Calculated properties

We ran HSE06 on Ga2 In3 P4 Sb1 (space group Cm) and found that its volume per atom is 25 Å^3/atom. We ran HSE06 on a (0 1 0)-oriented Cu1 Nb1 Sn1 surface (space group Pnma) (3.9-Å-thick slab) and found that its electronic density of states near the Fermi level (within about 0.2 eV) is 0.440 states/eV per atom.